Computed values

Hf₆Co₁₆Ga₇ [Fm-3m, cubic]; r2SCAN; formation energy -0.32 eV/atom
Mg₁₁Zn₄ScS₁₆ [I4/mmm, tetragonal]; PBEsol; magnetic moment 0.00 μB/atom